compound; case; method; remark; shortest interfacial Cl-Pt bond, adsorbate Cl to substrate Pt [angstrom]; shortest interfacial O-Pt bond, adsorbate O to substrate Pt [angstrom]; shortest interfacial Mo-O bond, adsorbate Mo to substrate O [angstrom]; largest Mo-Cl bond length change, adsorbed minus free molecule [angstrom]; largest Mo-O bond length change, adsorbed minus free molecule [angstrom]
MoO2Cl2 over Pt(111) partly covered by a (2×2) O adlayer of one-quarter monolayer in fcc threefold hollows; intact molecule, surface coverage 0.94 nm^-2; r²SCAN+rVV10; "the program warned about an electronic state; a bond of the surface opens"; 2.42; 2.02; 1.81; 0.235; 0.133